Calculated properties

Calculations on trigonal NaSrSbCl6 (space group P312) with DFT-r2SCAN yield a volume of 29.4 Å³ per atom.

Calculations on orthorhombic TaAg (space group Cmme) with DFT-r2SCAN yield a density of 13.61 g/cm³, a mean distance to the nearest neighbour of 2.819 Å, a lattice constant a of 3.552 Å, a lattice constant b of 4.379 Å, a lattice constant c of 9.061 Å and a mean distance from the Ag site to its 12 nearest neighbours of 2.954 Å.

Calculations on Al3B4P5As2 (space group Imm2) (+0.75% biaxial strain in the (010) plane) with rMS-RPBEl yield an energy relative to the unstrained cell of 1.506 meV/atom and a mean in-plane stress, positive in tension of 2.043 GPa.

With PET-OMat-S (machine-learned potential), we obtain for W4CoRhAl6 (space group P-3m1) an elastic constant C44 of 110.8 GPa, a Poisson's ratio (Hill average) of 0.231, a longitudinal speed of sound in a polycrystal of 5.822 km/s, a transverse speed of sound in a polycrystal of 3.442 km/s and an elastic Debye temperature of 468.5 K.